DFT results

DFT-r2SCAN gives Al3B5N8 [Pmm2] (at 3 GPa) (remark: doubtful) a harmonic mean of the directional hole effective masses of 1.102 m₀.
DFT-PBE gives Na2LaYO4 [C2/m] (-3% uniaxial strain along [100]) a harmonic mean of the directional hole effective masses of 1.505 m₀, an elastic strain energy of 4.038 meV/atom and a uniaxial stress (+ tensile, − compressive) of -2.728 GPa.
PW91 gives HfTiO4 [Cm] (+3% biaxial strain in the (010) plane, other dimensions held) (remark: doubtful) a harmonic mean of the directional hole effective masses of 4.849 m₀.
DFT-PBEsol predicts that ScInN2 [C2/m] has a harmonic mean of the directional hole effective masses of 0.524 m₀ and a relative energy E_rel (reference: Cm ordering) of -6.931 meV/atom.
DFT (LDA) gives SnSi7C8 [Cm] (+4.5% shear strain between [001] and [010]) a harmonic mean of the directional hole effective masses of 0.727 m₀, an elastic strain energy of 12.29 meV/atom and a shear stress of 8.201 GPa.
DFT-PBE gives GaTaC2 [P6_3mc] a harmonic mean of the directional hole effective masses of 3.148 m₀, an isotropic shear modulus μ (Hill approximation) of 61.66 GPa, a VRH Young's modulus of 163.4 GPa, a stiffness matrix element C11 of 274.3 GPa and a stiffness matrix element C12 of 129.2 GPa.
DFT (LDA) gives In2GaAl3Sb6 [Cm] a harmonic mean of the directional hole effective masses of 0.108 m₀.
PBE+D3(BJ) gives Ga4Al2P3As3 [Cm] a harmonic mean of the directional hole effective masses of 0.227 m₀.